Simulation summary

rev-vdW-DF2//r2SCAN+rVV10 predicts that the reaction Hf(NMe2)4 → C8H23HfN4* + H* (by C-H scission; Hf(NMe2)4 = tetrakis(dimethylamido)hafnium) at a full inhibitor layer of aniline (bound by aniline → aniline*; 1.3 per nm²), less one molecule per cell, on Ir (111), bare (cell footprint 1.59 nm²) (remark: not checked against measurements) has a transition-state level, with the zero of energy at the separated reactants of -1.91 eV, a ΔE‡ (from the adsorbed state) of 0.55 eV, an increase in TS energy caused by the inhibitor, relative to the uninhibited surface, each at its best site of 0.67 eV and a reaction energy with the products still adsorbed, referenced to the separated reactants of -2.79 eV.
optB88-vdW//r2SCAN+rVV10 predicts that the reaction Ru(EtCp)2 → C14H17Ru* + H* (by C-H scission; Ru(EtCp)2 = bis(ethylcyclopentadienyl)ruthenium) at a full inhibitor layer of aniline (bound by aniline → C6H6N* + ½ H2; 3.3 per nm²), less one molecule per cell, on bare Ru(10-10) (0.92 nm² cell) (remark: not checked against measurements; its electronic state is in doubt; r2SCAN+rVV10's magnetism here may be an artefact) has a transition-state level, with the zero of energy at the separated reactants of -0.76 eV, an increase in TS energy caused by the inhibitor, relative to the uninhibited surface, each at its best site of 2.39 eV and a reaction energy with the products still adsorbed, referenced to the separated reactants of -1.32 eV.
r2SCAN+rVV10 gives the reaction [C6H5N]H* + Hf(NMe2)4 → [C6H5N]Hf(NMe2)3* + HNMe2 (Hf(NMe2)4 = tetrakis(dimethylamido)hafnium) at a full inhibitor layer of aniline (bound by aniline → C6H6N* + ½ H2; 3.4 per nm²) on bare W-terminated (0001) WC (cell footprint 0.88 nm²) (remark: not checked against measurements; the layer has a lower form) a transition-state level, with the zero of energy at the separated reactants of -0.49 eV, a reaction energy with the products still adsorbed, referenced to the separated reactants of -1.47 eV and a reaction energy to the fully separated products, referenced to the separated reactants of -0.75 eV.
rev-vdW-DF2//r2SCAN+rVV10 predicts that the reaction [C2H5O]* + MoCl5 → Cl* + [C2H5O]MoCl4* at a full inhibitor layer of ethanol (bound by EtOH → C2H5O* + ½ H2; 5.4 per nm²) on Co (0001), bare (cell footprint 1.47 nm²) (remark: not checked against measurements; its electronic state is in doubt; the top may be a constrained point on the way into the layer) has a transition-state level, with the zero of energy at the separated reactants of -0.96 eV.
optB88-vdW//r2SCAN+rVV10 predicts that the reaction Ru(tmm)(CO)3 → Ru(tmm)(CO)2* + CO* (Ru(tmm)(CO)3 = tricarbonyl(trimethylenemethane)ruthenium) at a full inhibitor layer of iodoethane (bound by EtI → C2H5* + I*; 1.7 per nm²) on bare TiN(100) surface (cell footprint 1.78 nm²) (remark: not checked against measurements; an unconfirmed saddle) has a transition-state level, with the zero of energy at the separated reactants of -0.28 eV and an increase in TS energy caused by the inhibitor, relative to the uninhibited surface, each at its best site of 0.29 eV.
r2SCAN+rVV10 predicts that the reaction [C4H9S]* + HfCl4 → Cl* + [C4H9S]HfCl3 at a full inhibitor layer of butanethiol (bound by BuSH → C4H9S* + ½ H2; 6.1 per nm²) on W (110), bare (cell footprint 1.48 nm²) (remark: not checked against measurements; the top may be a constrained point on the way into the layer) has a transition-state level, with the zero of energy at the separated reactants of 3.58 eV.
optB88-vdW//r2SCAN+rVV10 gives the reaction O-H* + CoCp(CO)2 → O-Co(CO)2* + CpH (CoCp(CO)2 = dicarbonyl(cyclopentadienyl)cobalt) at a full inhibitor layer of acetic acid (bound by AcOH + OH* → C2H3O2* + H2O; 0.7 per nm²) on methylated amorphous SiO2 with 2.8 Si-CH3/nm² and 1.4 OH/nm² (model of SiOCH) (cell footprint 1.45 nm²) (remark: not checked against measurements; one patch of a glass that a learned potential made; the slab may have a lower form) a transition-state level, with the zero of energy at the separated reactants of 1.57 eV, a ΔE‡ (from the adsorbed state) of 2.50 eV, an increase in TS energy caused by the inhibitor, relative to the uninhibited surface, each at its best site of 0.77 eV, a reaction energy with the products still adsorbed, referenced to the separated reactants of 0.79 eV and a reaction energy to the fully separated products, referenced to the separated reactants of 1.77 eV.
r2SCAN+rVV10 gives the reaction Ru(EtCp)(NC4H4) → Ru(EtCp)* + NC4H4* (Ru(EtCp)(NC4H4) = (ethylcyclopentadienyl)(pyrrolyl)ruthenium) on Pt (111), bare (cell footprint 1.07 nm²) (remark: this method missed its lab check on barriers; its electronic state is in doubt) a transition-state level, with the zero of energy at the separated reactants of -1.68 eV.
optB88-vdW//r2SCAN+rVV10 gives the reaction Ta(NtBu)(NMe2)3 → Ta(NtBu)(NMe2)2* + NMe2* (Ta(NtBu)(NMe2)3 = (tert-butylimido)tris(dimethylamido)tantalum) at a full inhibitor layer of butanethiol (bound by BuSH → C4H9S* + ½ H2; 5.9 per nm²), less one molecule per cell, on Mo (110), bare (cell footprint 1.54 nm²) (remark: not checked against measurements; from a constrained structure, not a true saddle; the inhibitors move aside, over an unknown barrier) a transition-state level, with the zero of energy at the separated reactants of 5.17 eV and an increase in TS energy caused by the inhibitor, relative to the uninhibited surface, each at its best site of 8.62 eV.
ωB97M-V//r2SCAN+rVV10 predicts that the reaction O-[C3H9Si]* + InCp → O-In* + [C3H9Si]C5H5 (InCp = (cyclopentadienyl)indium) at a full inhibitor layer of (dimethylamino)trimethylsilane (bound by SiMe3(NMe2) + H* → SiC3H9* + C2H7N; 2.5 per nm²), less one molecule per cell, on amorphous HfO2 with 6.7 OH per 100 Å² of surface (cell footprint 1.19 nm²) (remark: not checked against measurements; one patch of a glass that a learned potential made) has a transition-state level, with the zero of energy at the separated reactants of 1.96 eV, a ΔE‡ (from the adsorbed state) of 2.81 eV, a reaction energy with the products still adsorbed, referenced to the separated reactants of 0.96 eV and a reaction energy to the fully separated products, referenced to the separated reactants of 1.60 eV.
r2SCAN+rVV10 gives the reaction Ru(chd)(CO)3 → Ru(CO)3* + chd* (Ru(chd)(CO)3 = tricarbonyl(1,3-cyclohexadiene)ruthenium) at a full inhibitor layer of acetylacetone (enol) (bound by Hacac → C5H7O2* + ½ H2; 2.7 per nm²) on Cu (111), bare (cell footprint 1.48 nm²) (remark: not checked against measurements; from a constrained structure, not a true saddle; the inhibitors move aside, over an unknown barrier) a transition-state level, with the zero of energy at the separated reactants of 0.18 eV, a ΔE‡ (from the adsorbed state) of 0.53 eV and an increase in TS energy caused by the inhibitor, relative to the uninhibited surface, each at its best site of 1.26 eV.
r2SCAN+rVV10 gives the reaction [C5H14NSi]* + HfCl4 → Cl* + [C5H14NSi]HfCl3* at a full inhibitor layer of (dimethylamino)trimethylsilane (bound by SiMe3(NMe2) → SiC5H14N* + ½ H2; 2.0 per nm²) on Rh (111), bare (cell footprint 0.99 nm²) (remark: not checked against measurements; r2SCAN+rVV10's magnetism here may be an artefact) a transition-state level, with the zero of energy at the separated reactants of 0.32 eV, a ΔE‡ (from the adsorbed state) of 1.04 eV and a reaction energy with the products still adsorbed, referenced to the separated reactants of -0.04 eV.